Computed values

transition-state theory on optB88-vdW//r²SCAN+rVV10 predicts that the reaction H2 → H* + H* (on the surface's metal atoms) on (2×1)-O/W(110) with 1/2 ML of O at 3-fold sites (1.13 nm² slab cell, gas phase at 10 Pa) (remark: r2SCAN+rVV10 missed its lab check on barriers) has a common logarithm of the forward reaction rate coefficient (per second, from the adsorbed state) at 250 °C of 9.2.